Computed values

rock-salt lanthanum arsenide (#225), (0 0 1) surface, 9.3 Å slab by DFT (PBEsol) → theoretical band gap 0.0 eV
Ga₈S₃Se₅ (#8), two-dimensional structure, 2 monolayers by HSE06@PBE → theoretical band gap 2.4 eV